solid Al(tmeda)H3, chain structure, space group P21/c, 4 formula units per primitive cell
functional: PBE0-D4//rev-vdW-DF2
remark: the same calculation in rev-vdW-DF2 missed its lab check on differences between like compounds; melting and decomposition are ignored; this method overstates metal-organics' vapor pressures, on average over tenfold
decadic logarithm of the saturation pressure p_sat in Pa at 25 °C: -1.3
decadic logarithm of the saturation pressure p_sat in Pa at 75 °C: 1.3
decadic logarithm of the saturation pressure p_sat in Pa at 125 °C: 3.2
decadic logarithm of the saturation pressure p_sat in Pa at 175 °C: 4.7
T_sub at a vapor pressure of 1 Torr: 369 K

solid Cu2(iPr-amd)2, molecular crystal, space group C2/c, 4 formula units per primitive cell
functional: PBE0-D4//rev-vdW-DF2
remark: the same calculation in rev-vdW-DF2 missed its lab check on differences between like compounds; melting and decomposition are ignored; this method overstates metal-organics' vapor pressures, on average over tenfold; a very soft mode may overstate the entropy and pressure
decadic logarithm of the saturation pressure p_sat in Pa at 25 °C: -3.5
decadic logarithm of the saturation pressure p_sat in Pa at 150 °C: 2.7
decadic logarithm of the saturation pressure p_sat in Pa at 200 °C: 4.3
decadic logarithm of the saturation pressure p_sat in Pa at 250 °C: 5.6
T_sub at a vapor pressure of 1 Torr: 406 K